{"compound": "one germanium atom incorporated on the silicon sublattice of NiSi at 4.9 Å below the Ni/Si-terminated (111) face", "system": "axis convention b < a < c", "method": "rev-vdW-DF2", "Δz of Ge from the topmost clean-surface atoms (positive outward) [Å]": -4.90, "displacement Δr of Ge from its nominal lattice site [Å]": 0.04, "nearest-neighbor Ge–Ni distance [Å]": 2.34, "nearest-neighbor Ge–Si distance [Å]": 2.71, "QTAIM charge of Ge [e]": 0.24, "largest shift in a host atom's position [Å]": 0.09}
{"compound": "substitutional germanium impurity on a host site 4.0 Å below the stepped (321) face of molybdenum", "method": "rev-vdW-DF2", "Δz of Ge from the topmost clean-surface atoms (positive outward) [Å]": -4.04, "displacement Δr of Ge from its nominal lattice site [Å]": 0.04, "nearest-neighbor Ge–Mo distance [Å]": 2.73, "QTAIM charge of Ge [e]": -0.44, "largest shift in a host atom's position [Å]": 0.05}
{"compound": "substitutional germanium impurity on a host site 2.2 Å below the stepped (211) face of rhodium", "method": "rev-vdW-DF2", "Δz of Ge from the topmost clean-surface atoms (positive outward) [Å]": -2.24, "displacement Δr of Ge from its nominal lattice site [Å]": 0.02, "nearest-neighbor Ge–Rh distance [Å]": 2.57, "QTAIM charge of Ge [e]": 0.55, "largest shift in a host atom's position [Å]": 0.05}